Simulation summary

Task: estimate the r²SCAN result for Zr2PdPt9 in P4/mmm, #123.
Answer: mean atoms-in-molecules (AIM) charge on Zr 1.95 e, mean atoms-in-molecules (AIM) charge on Pd 0.12 e and mean atoms-in-molecules (AIM) charge on Pt -0.45 e

Q: What does r²SCAN + spin-orbit coupling give for ordered CdTe0.5Se0.5 in I-42d, #122?
A: The r2SCAN gap with SOC is 0.90 eV.

Task: estimate the HSE06 result for NaTlIn2Br4 in P2/m, #10.
Answer: calculated electronic band gap 1.87 eV

Q: What does r²SCAN give for BaRu2Ge2 in Fddd, #70?
A: The V_zz(Ba) is 11.4 ×10²¹ V/m², the electric field gradient asymmetry η at the barium nucleus is 0.66, the magnitude of the Ba quadrupole coupling constant is 65.0 MHz, the highest Ba NQR frequency is 34.8 MHz, the V_zz(Ru) is 5.35 ×10²¹ V/m² and the electric field gradient asymmetry η at the ruthenium nucleus is 0.63.